Calculations on TiN (titanium mononitride) (uniaxial [001] strain of +1.6%, laterally clamped) with PET-MAD-S 1.6 (machine-learned potential) yield an energy relative to the unstrained cell of 3.727 meV/atom and a uniaxial stress, positive in tension of 7.786 GPa.
With MACE-MPA-0 (machine-learned potential), we obtain for Co$_{3}$Cu$_{2}$Ni in #8 (-1% uniaxial deformation along [010]) an energy relative to the unstrained cell of 0.883 meV/atom and a uniaxial stress, positive in tension of -2.546 GPa.
With GGA-PBE, we obtain for high-temperature clinoenstatite (magnesium metasilicate) (+1% uniaxial deformation along [100]) an energy relative to the unstrained cell of 0.398 meV/atom and a uniaxial stress, positive in tension of 1.299 GPa.
With GGA-PBEsol, we obtain for Chevrel phase CaMo$_{6}$S$_{8}$ (uniaxial [0001] strain of +1.6%, laterally clamped) an energy relative to the unstrained cell of 2.950 meV/atom and a uniaxial stress, positive in tension of 3.429 GPa.
With PET-OMat-S (machine-learned potential), we obtain for ordered Ge$_{0.5}$Si$_{0.5}$O$_{2}$ in #113 (ε$_{biax}$ = +2.4% in the (100) plane, all other strains zero) an energy relative to the unstrained cell of 18.63 meV/atom and a mean in-plane stress, positive in tension of 13.31 GPa.
Calculations on MoP (molybdenum phosphide) in #187 ((0001)-plane biaxial strain: +3.6%) with PET-MAD-S 1.6 (machine-learned potential) yield an energy relative to the unstrained cell of 39.28 meV/atom and a mean in-plane stress, positive in tension of 11.58 GPa.
With PET-OMAD-S (machine-learned potential), we obtain for BiHfKO$_{6}$Sr in #216 (ε$_{biax}$ = +2.25% in the (001) plane, all other strains zero) an energy relative to the unstrained cell of 14.91 meV/atom and a mean in-plane stress, positive in tension of 7.136 GPa.
With WC, we obtain for ordered HgS$_{0.5}$Te$_{0.5}$ in #156 ((0001)-plane biaxial strain: -0.5%) an energy relative to the unstrained cell of 0.470 meV/atom and a mean in-plane stress, positive in tension of -0.378 GPa.
With MACE-MPA-0 (machine-learned potential), we obtain for Al$_{4}$As$_{2}$PSb in #82 ((110)-plane biaxial strain: +1.6%) an energy relative to the unstrained cell of 5.341 meV/atom and a mean in-plane stress, positive in tension of 2.192 GPa.
Calculations on KLaCrO3 in C2 (+1.6% biaxial strain in the (001) plane) with CHGNet 0.3.0 (machine-learned potential) yield an energy relative to the unstrained cell of 3.598 meV/atom and a mean in-plane stress, positive in tension of 2.265 GPa.
With PET-MAD-S 1.6+D3(BJ) (machine-learned potential), we obtain for ordered Sn$_{0.25}$Si$_{0.25}$Ge$_{0.5}$ in #156 (+1.2% uniaxial deformation along [11$\bar{2}$0]) an energy relative to the unstrained cell of 0.928 meV/atom and a uniaxial stress, positive in tension of 1.006 GPa.
Calculations on a sheet of WMoS4 (+1% biaxial strain in its plane) with PET-OMAD-S (machine-learned potential) yield an energy relative to the unstrained cell of 3.065 meV/atom and a mean in-plane stress, positive in tension of 1.696 N/m.
With MEAM (force field), we obtain for Co$_{2}$Fe$_{3}$Ni in #10 ((100)-plane biaxial strain: -1%) an energy relative to the unstrained cell of 2.807 meV/atom and a mean in-plane stress, positive in tension of -3.956 GPa.
With GGA-PBEsol, we obtain for PbF$_{2}$ (lead difluoride) in #225 ((111)-plane biaxial strain: +1.5%) an energy relative to the unstrained cell of 2.175 meV/atom and a mean in-plane stress, positive in tension of 1.408 GPa.
With PET-OMat-S (machine-learned potential), we obtain for Rb$_{2}$SnF$_{6}$ (rubidium hexafluorostannate) in #147 (+1.8% [0001]/[1$\bar{1}$00] shear strain) an energy relative to the unstrained cell of 0.134 meV/atom and a shear stress of 0.138 GPa.
With CHGNet 0.3.0 (machine-learned potential), we obtain for Pb2TiSnO6 in Fm-3m (+3% uniaxial strain along [001], other dimensions held) an energy relative to the unstrained cell of 8.260 meV/atom and a uniaxial stress, positive in tension of 6.526 GPa.